Al(CH3)F2(ads) → AlF2(ads) + CH3(ads) on NiAl(100) with Al termination | rev-vdW-DF2 (remark: this method puts whole depositions too far uphill) | surface reaction energy ΔE, each adsorbate in its own cell: 0.16 eV